With HSE06 hybrid DFT, we obtain for quartz (silica) (P3221) a minimum optical phonon frequency ω_min at the Γ point (imaginary modes negative) of 120.4 1/cm.
With r2SCAN meta-GGA, we obtain for rhombohedral ordered Sn1.5Ge1.5N4 (R-3m) a minimum optical phonon frequency ω_min at the Γ point (imaginary modes negative) of 134.1 1/cm, a lattice thermal conductivity (κxx + κyy + κzz)/3 at 300 K of 30.21 W/mK, a phonon thermal conductivity perpendicular to the c-axis at 300 K of 27.55 W/mK, a c-axis component of the lattice thermal conductivity tensor at 300 K of 35.54 W/mK and a directionally averaged lattice thermal conductivity at 300 K without isotope scattering of 31.64 W/mK.
With DFT (PBEsol), we obtain for hexagonal nickel nitride ((10-10) in-plane biaxial strain of +2.4%) an atomic volume of 9.7 Å³/atom.
With DFT (PBEsol), we obtain for PtAgZn6 (P-6m2) a unit-cell parameter a of 5.438 Å, a lattice parameter c of 4.405 Å, a calculated density of 10.23 g/cm³ and a ⟨dNN⟩ of 2.703 Å.
Calculations on monoclinic RbAlS2 (C2/c) with HSE06 hybrid DFT yield a calculated band gap Eg of 4.38 eV.
With SOGGA11, we obtain for monoclinic Nb2WTaC4 (Cm) an atomic volume of 11.3 Å³/atom.
Calculations on wolframite-type scandium tantalate (P2/c) (ε_[100] = +2%, uniaxial) with r2SCAN+D3(BJ) yield an atomic volume of 11.6 Å³/atom.
Calculations on CeBr2I (Cmcm) (on the lattice of AcBr2I) with HSE06 hybrid DFT yield a maximum spin magnetic moment on a single atom of 0.986 Bohr magnetons.